DFT results

r2SCAN meta-GGA run on low-density a-InGaZnO₄ (ρ = 5.53 g/cm³), Ga atom (bonded to 5 O; 3.71 Å from the defect) at an O vacancy (charge +2; the missing O was bonded to 1 Ga and 3 Zn; nearest metals Ga at 2.3 Å, Zn at 2.6 Å, Zn at 3.1 Å, Zn at 3.5 Å and Ga at 3.6 Å) (remark: not checked against measurements; a learned potential made the glass; without the cell's charged background, about 0.2 eV higher per unit of positive charge; with the core hole its sign may differ) finished: Ga 1s binding energy shift in the initial-state approximation, relative to the Ga mean in the pristine film = -0.57 eV, initial-state ΔBE(Ga 1s) vs. the same atom without the defect = -0.22 eV
r2SCAN meta-GGA run on TaN (#187), WC-type, equibiaxial tensile strain in the (112̄0) plane, relaxed along the plane normal finished: mean in-plane true stress σ_∥ (biaxial ε = 12%) = 53.6 GPa, mean in-plane true stress σ_∥ (biaxial ε = 14%) = 53.0 GPa, mean in-plane true stress σ_∥ (biaxial ε = 16%) = 27.9 GPa
RPBE//rev-vdW-DF2 run on SiHCH₂CHCH₂ adsorbed on Ni-terminated δ-Ni₂Si(100) (axes b < a < c) (remark: the same calculation in rev-vdW-DF2 missed its lab check) finished: formation energy E_f with respect to gaseous CH₄, SiH₄ and H₂ = 2.30 eV
PBEsol ΔSCF on r2SCAN geometries run on zircon-type HfSiO₄, Hᵢ, charge -1, atom: Si with 1 H at 1.60 Å and 4 O at 1.66 to 1.72 Å, 1.6 Å from the defect (remark: such values missed their lab check; the frozen core may make Si's shifts 10 to 20% too large) finished: Si 2p core-level binding energy shift from the defect-free crystal = -0.67 eV
HSE06 on r2SCAN+rVV10 geometries run on V_O at the 180° domain wall parallel to (010) in the polar orthorhombic Pca2₁ phase of ZrO₂, tetragonal order parameter of opposite sign on the two sides, polar layers in registry, local Pbca stacking, charge q = +2, defect at (0.25, 0.75, 0.25) referred to the nonpolar parent cell, O site (CN 3), 54 Å² of wall per defect, wall moves by O shifting across the cation plane (remark: not checked against measurements; uncorrected for its images' field, which can attract the wall) finished: domain-wall step barrier through the defect, easier direction = 1.011 eV, ΔE‡ of the domain-wall step through the defect, harder direction = 1.107 eV, overall barrier to wall passage through the defect, lower-barrier direction = 1.172 eV, overall DW propagation barrier across the defect site (harder direction) = 1.173 eV
RPBE-D3//r2SCAN+rVV10 run on hydroxylated monoclinic HfO₂(1̄11) with 2.3 terminal OH, 2.3 bridging OH and 2.3 H₂O per nm², with NF₃ adsorbed, coverage 0.76 per nm², reacted: split into NOF (with O from the surface, unbound) and 2 × F (on Hf), 2 F-N bonds opened (remark: not checked against measurements; other products may be lower) finished: E_ads for reactive adsorption from the gas phase (negative if exothermic) = -4.62 eV
HSE06 on r2SCAN geometries run on a-GaZnO (Ga:Zn = 1:2), Zn atom (neighbours O at 1.94, 1.99, 2.02 and 2.07 Å; nearest metal Ga at 3.00 Å; 3.81 Å from the defect) at interstitial H (charge 0; as H on metal; nearest metals Zn at 1.7 Å, Zn at 1.9 Å, Ga at 2.9 Å, Zn at 3.6 Å and Ga at 3.7 Å) (remark: a learned potential made the glass; the structure isn't a minimum in HSE06; this form is never the stable one in HSE06) finished: s-projected atomic spin population (PAW sphere) = -0.001 electrons, spin-up minus spin-down p occupancy of the atom's PAW sphere = 0.000 electrons, d-projected spin population within the atomic PAW sphere = 0.003 electrons
r2SCAN+rVV10 run on amorphous SiO₂ film surface with an areal OH density of 4.1/nm², full inhibitor layer of trimethoxy(propyl)silane (bound by Si(nPr)(OMe)3 + H* → SiC5H13O2* + CH4O), A = 1.45 nm², θ = 2.8 molecules nm⁻² (remark: this method missed its lab check on layers' densities and losses; one patch of a glass that a learned potential made; the slab has a lower form; this layer may not form) finished: reaction energy per molecule, averaged over the layer = -0.68 eV, reaction energy of putting back the most weakly held molecule = -0.71 eV
optB88-vdW on rev-vdW-DF2 geometries run on bare (111) surface of Cu₂O, ordered monolayer of the thiol C12H23F3S (R-SH → RS* + H*, R = 12,12,12-trifluorododecyl, H* on a surface anion) (remark: not checked against measurements; a non-stoichiometric surface may be more stable; a small difference, which magnifies errors; at one density or more, includes a rearrangement of the surface) finished: differential reaction energy per molecule from 2.15 to 3.23 molecules/nm² (negative = favorable) = -2.7 eV
r2SCAN meta-GGA run on antipolar Pbca phase of HfO₂ with 6.25% Ce substitution on the cation sublattice, on a (111) polar-phase template at +3% epitaxial strain, in its own energetically favored orientation, one Hf₃₀Ce₂O₆₄ quasirandom configuration (remark: not checked against measurements) finished: energy relative to the polar orthorhombic Pca2_1 film = 3.2 meV per formula unit
HSE06 on r2SCAN geometries run on In-Ga-Zn oxide (amorphous, 2:2:1 metal atomic ratio), O atom (bonded to 1 In and 2 Ga at 1.88 to 2.11 Å), undefected host, quenched structure no. 7 (remark: such values missed their lab check; a learned potential made the glass) finished: oxygen-17 quadrupolar coupling C_Q = 4.73 MHz
ωB97M-V//PBE0-D3(BJ) run on gas-phase reaction TiBr(NMe2)3 → Ti(NMe2)3 + Br (remark: unsure, as CCSD(T) disagrees) finished: bond-breaking enthalpy at 298 K = 393.0 kJ mol⁻¹, reaction Gibbs energy, Δ_rG, at T = 298 K and p = 1 bar = 351 kJ mol⁻¹, reaction Gibbs energy, Δ_rG, at T = 500 K and p = 1 bar = 321 kJ mol⁻¹, reaction Gibbs energy, Δ_rG, at T = 700 K and p = 1 bar = 292 kJ mol⁻¹
ωB97M-V//ωB97X-D3(BJ) run on gaseous Ru(chd), name: (1,3-cyclohexadiene)ruthenium finished: cation relaxation energy (E_relaxed − E_neutral geometry) = -0.19 eV, energy change of the anion on relaxation from the neutral geometry = -0.01 eV
r2SCAN meta-GGA run on Cl-doped amorphous In-Ga-O (one Cl_O, In:Ga = 2:1), charge -1, as a chloride ion, with two electrons trapped near it, with Cl bonded to In at 2.46 Å, In at 2.52 Å, In at 2.64 Å, In at 2.98 Å (remark: a learned potential made the glass) finished: highest harmonic wavenumber of the defect with the host atoms frozen = 320 cm^-1, q_Bader of that Cl = -0.66 e
HSE06 hybrid DFT run on ordered Hf₀.₅Zr₀.₅O₂ (#4), Al_Zr, chemically ordered alloy, elemental reservoirs (Δμ_i = 0 for all species) (remark: a hybrid suits this metal reservoir poorly; not checked against measurements) finished: formation energy with the Fermi level at midgap = 3.44 eV, favoured charge state with the Fermi energy at the middle of the band gap = -1 e, E_form at the VBM (q = +1) = 3.64 eV, E_form at the VBM (q = -1) = 6.31 eV
harmonic transition-state theory on RPBE//rev-vdW-DF2 run on the reaction SiFI3* → SiI3* + F* on Si-terminated C54-TiSi2(111) (remark: the path may rise further; only an estimate, as no saddle converged; further bonds break past the saddle) finished: 300 °C reverse rate constant per site at unit coverages, log10(k/s⁻¹) = 2.9, log10 of the reaction probability per gas-surface collision at 300 °C = -12.3
r2SCAN meta-GGA run on vacancy-compensated Er-doped Pca2₁ Hf₀.₅Zr₀.₅O₂, Er on 6.25% of cation sites and vacancies on 1.56% of O sites, (001) film, -2% biaxial strain, one Hf₁₅Zr₁₅Er₂O₆₃ SQS (remark: not checked against measurements) finished: direction-averaged clamped-strain static permittivity = 22.0, static dielectric constant normal to the film at fixed strain = 24.4, average ion-clamped dielectric constant ε_∞ = 4.81, κ along the long axis a (static, fixed strain) = 19.0, ε_22^S (static) = 22.5, ε_33^S (static, polar axis c) = 24.4
HSE06 hybrid DFT run on N-vacancy defect near the interface between Al₂O₃ and Al₀.₂₅Ga₀.₇₅N(0001), in Al₀.₂₅Ga₀.₇₅N, 6.1 Å from interface 2 (Al₀.₂₅Ga₀.₇₅N (0001̄), N face, against Al₂O₃), 1 Al + 3 Ga neighbours (remark: one site in one model; a metastable level; this method missed its lab check) finished: trap energy E_T − E_v in Al₀.₂₅Ga₀.₇₅N band-edge reference, vertical transition +2 → +1 = 1.55 eV, relaxation energy after the vertical transition from charge +2 to +1 = 1.01 eV, trap energy E_T − E_v in Al₀.₂₅Ga₀.₇₅N band-edge reference, vertical transition +1 → +2 = -0.35 eV, relaxation energy after the vertical transition from charge +1 to +2 = 0.89 eV, ΔQ (+2/+1) = 3.6 amu^½ Å
optB88-vdW//rev-vdW-DF2 run on CCCCO adsorbed on the Mo (110) facet (remark: the same calculation in rev-vdW-DF2 missed its lab check) finished: formation energy E_f with respect to gaseous CH₄, H₂O and H₂ = 4.53 eV
HSE06 on r2SCAN+rVV10 geometries run on 180° ferroelectric domain wall lying in the (101̄0) plane of wurtzite AlN, zigzag IDB*, +2% biaxial strain in the c-plane (remark: not checked against measurements; small changes of the gap are unreliable) finished: calculated bandgap energy (of a single domain, on the supercell's k-mesh) = 5.20 eV, calculated bandgap energy (with the walls, on the supercell's k-mesh) = 5.09 eV, valence band maximum relative to that of a single domain = 0.07 eV, conduction band offset relative to a single domain = -0.03 eV
rev-vdW-DF2//r2SCAN+rVV10 run on HCl adsorbed on Si(100)-(2×1), with one NH2 and one H on each dimer, and every NH2 on the same side of the row, coverage 0.85 per nm², reacted: split into Cl (unbound) and H (on N), 1 Cl-H bond opened (remark: not checked against measurements; other products may be lower) finished: E_ads for reactive adsorption from the gas phase (negative if exothermic) = -0.90 eV
RPBE on PBEsol geometries run on W (#229), H in an interstitial site at the mixed dislocation with b = (1/2)⟨111⟩ and a 71° angle between line and Burgers vector, slip vector 1/2⟨111⟩ on (110), line sense along ⟨111⟩, one defect per 8.2 Å of dislocation length (remark: the same calculation in r2SCAN missed its lab check) finished: E_b to the dislocation, positive if attractive = 0.84 eV
r2SCAN meta-GGA run on amorphous In-Ga-Zn oxide (In:Ga:Zn = 2:1:3), In atom (bonded to 5 O; to 4 O without the defect; 2.67 Å from the defect) at interstitial H (charge +1; as a hydroxyl; nearest metals Zn at 2.5 Å, Zn at 2.5 Å, In at 2.7 Å, Zn at 2.7 Å and In at 3.0 Å) (remark: such values missed their lab check, which had only other elements; a learned potential made the glass) finished: C_Q (e²qQ/h) of ¹¹⁵In = -241 MHz, asymmetry parameter η of the electric field gradient tensor = 0.88
harmonic transition-state theory on RPBE//rev-vdW-DF2 run on reaction cyclo[CH(SiH₂)CHCHCHCH]* → cyclo[CH(SiH)CHCHCHCH]* + H* on Si-terminated NbSi₂(101̄2) finished: decadic logarithm of the forward rate coefficient in s⁻¹ at 200 °C = 5.7, decadic logarithm of the forward rate coefficient in s⁻¹ at 300 °C = 7.0, decadic logarithm of the forward rate coefficient in s⁻¹ at 400 °C = 8.0, 300 °C reverse rate constant per site at unit coverages, log10(k/s⁻¹) = 5.6
scalar-relativistic r2SCAN run on two-atom system of uncharged Nb and Ag in free space, lowest-energy spin-unrestricted solution found finished: net number of unpaired spins at a separation of 0.3 Å = 0.00, net number of unpaired spins at a separation of 0.35 Å = 4, net number of unpaired spins at a separation of 0.4 Å = 0.00, net number of unpaired spins at a separation of 0.5 Å = 6, net number of unpaired spins at a separation of 0.6 Å = 4, net number of unpaired spins at a separation of 0.7 Å = 4
RPBE//rev-vdW-DF2 run on CCHCHCO adsorbed on the Ru (0001) facet (remark: the same calculation in rev-vdW-DF2 missed its lab check) finished: formation energy E_f with respect to gaseous CH₄, H₂O and H₂ = 5.32 eV
HISS run on near-interfacial N-on-O defect (H added) in Al₂O₃ (amorphous) on In₂O₃(001) (bixbyite), at a depth of 2.5 Å from interface 1 in bixbyite In₂O₃ (remark: one site in one model; the passivant doesn't stay bonded at the defect; its depth differs with its charge; not checked against measurements) finished: passivation energy (negative if exothermic) referenced to molecular H₂, for E_F at mid-gap in bixbyite In₂O₃ = -1.34 eV
CCSD(T)//ωB97X-D3(BJ) run on gaseous CHF2CF2CH2F, name: 1,1,2,2,3-pentafluoropropane finished: vertical IE = 12.72 eV, adiabatic ionization energy = 11.49 eV
ωB97M-V/SMD//B3LYP-D4 run on aqueous cleavage of the Si-O bond of Si(OH)2-O in the ring Si(OH)2O(SiH2O)4 (a cluster model of SiO2) by water, +3 explicit H2O, pure H2O, associative (remark: this method missed its lab check) finished: ΔG‡(25 °C, largest rise from reactants or any earlier minimum) = 80.3 kJ mol⁻¹, log10 of the reaction rate per bond in 1/s from the Eyring equation for pure water at 25 °C = -1.3
r2SCAN+rVV10 run on monolayer GaSe-type AlS on a polar monolayer of CuInP2S6, √3×√3 on 1×1 cells, rotated by 30°, the polar layer strained to fit, the polar layer's dipole towards GaSe-type AlS, which lies on its side with the Cu (remark: not checked against measurements) finished: interlayer binding energy = 16.49 meV/Å², d_int (distance between the layers' facing atomic planes) = 3.220 angstrom, ΔV (vacuum above minus vacuum below) = 0.581 V, electron transfer from the polar layer to GaSe-type AlS = -1.16 ×10¹² cm⁻²
scalar-relativistic ωB97M-V run on an isolated pair of neutral H and Zr atoms, lowest electronic state found, relative to the separate atoms (remark: not checked against measurements) finished: pair interaction energy at an interatomic distance of 0.6 Å = 64.62 eV, pair interaction energy at an interatomic distance of 0.7 Å = 38.35 eV, pair interaction energy at an interatomic distance of 0.8 Å = 23.15 eV, pair interaction energy at an interatomic distance of 0.9 Å = 13.96 eV, pair interaction energy at an interatomic distance of 1 Å = 8.163 eV, pair interaction energy at an interatomic distance of 1.1 Å = 4.357 eV
optB88-vdW//r2SCAN+rVV10 run on amorphous MoO₃ with an OH density of 4.1 nm⁻², as a model of native Mo oxide, reaction C6H6N* + H* → aniline at a full inhibitor layer of aniline (bound by aniline + OH* → C6H6N* + H2O; 2.7 per nm²), lateral cell area: 1.46 nm² (remark: r2SCAN+rVV10 missed its lab check on layers' densities and losses; a structure isn't fully relaxed; one patch of a glass that a learned potential made) finished: reaction energy after desorption of the gaseous product = 0.93 eV